Simulation summary

* RuCuAl₄ in I422, uniaxial strain ∥ [110]: -0.5%: PBE average transverse strain 0.151 %
* Mn₂CoPd in P4/mmm, uniaxial strain ∥ [001]: +2%: PBEsol average transverse strain -0.738 %
* stannite-type CuZn₂GaS₄, uniaxial strain ∥ [001]: -0.75%: PBEsol average transverse strain 0.285 %
* MgInAlO₄ in R3m, uniaxial strain ∥ [0001]: +0.5%: PBEsol average transverse strain -0.147 %
* LiCu₂P₂ in I4/mmm, uniaxial strain ∥ [001]: +1.2%: PBE (remark: doubtful) average transverse strain -0.486 %
* FeSb₂ in I4/mcm, uniaxial strain ∥ [001]: +1%: PBEsol average transverse strain -0.196 %
* Ir2Pd in I4/mmm, -1% uniaxial strain along [001]: PBE average transverse strain 0.319 %
* Ni₂Cu₂N in P4/mmm, uniaxial strain ∥ [110]: +0.8%: PBEsol average transverse strain -0.285 %
* NiAs-type SnCu in P63/mmc, +1% uniaxial strain along [0001]: r2SCAN average transverse strain -0.229 %
* NaNbO₃ in R3c, uniaxial strain ∥ [0001]: +0.75%: PBE average transverse strain -0.171 %
* HfNbCr₂Mo₄ in P4/mmm, uniaxial strain ∥ [001]: -1%: r2SCAN average transverse strain 0.262 %
* GaBNP in P-6m2, uniaxial strain ∥ [11-20]: +2.4%: PBE+D3(BJ) average transverse strain -0.467 %
* GeBi4Te7 in P-3m1, -1.5% uniaxial strain along [0001]: rev-vdW-DF2 average transverse strain 0.395 %
* SnO₂ in I4/m, uniaxial strain ∥ [001]: +1.6%: PBE average transverse strain -0.507 %
* ordered Ga₀.₇₅Al₀.₂₅As in R3m, uniaxial strain ∥ [1-100]: +3%: PBEsol average transverse strain -0.674 %
* Sb₂B₃N₅ in R3m, uniaxial strain ∥ [0001]: +2%: PBEsol average transverse strain -0.044 %
* LiAlH₄ in I4₁/a, uniaxial strain ∥ [001]: +1%: PBEsol average transverse strain -0.133 %
* TaNb₂TiCo₈ in P3m1, uniaxial strain ∥ [0001]: +0.5%: PBE average transverse strain -0.139 %
* AlAsO₄ in I-4, uniaxial strain ∥ [001]: -3%: PBEsol average transverse strain 1.114 %
* 1T-SnSe₂ in P-3m1, uniaxial strain ∥ [11-20]: +1%: PBE+D3(BJ) average transverse strain -0.293 %
* MgGe₂SnTe₅ in P3m1, uniaxial strain ∥ [0001]: -1.5%: rev-vdW-DF2 average transverse strain 0.550 %
* Pb2TiNbO6 in P4/mmm, -3% uniaxial strain along [110]: PBEsol average transverse strain 1.080 %
* Ba2ZrPbO6 in P4/mmm, +2% uniaxial strain along [110]: PBEsol average transverse strain -0.508 %
* Cr₃TaCN₃ in P3m1, uniaxial strain ∥ [0001]: +1.6%: PBEsol average transverse strain -0.400 %